InGaZnO4 in a low-density amorphous state at 5.24 g/cm³, In atom (with a share of the trapped electrons; neighbours O at 2.08, 2.21 and 2.25 Å; nearest metal Zn at 2.66 Å; 2.96 Å from the defect) at interstitial H (charge -1; as a hydroxyl; nearest metals Ga at 2.5 Å, In at 2.6 Å, In at 2.9 Å, Ga at 2.9 Å and In at 3.0 Å) by r²SCAN ΔSCF (remark: not checked against measurements; a learned potential made the glass; metals trap two of the electrons, and in HSE06 such forms are almost never as stable as charge +1; includes a lasting rearrangement of the glass; without the cell's charged background, about 0.2 eV higher per unit of positive charge) -> In 3d core-level binding energy shift relative to the In average in the defect-free film -0.22 eV